DFT results

MgGa2SnO6 (space group #146)
functional: PBEsol
average volume per atom: 10.5 Å³ per atom

NbTiSi (space group #139), on the lattice of ZrTiSi
functional: r²SCAN
lowest zone-center optical phonon frequency (negative if imaginary): 99.57 1/cm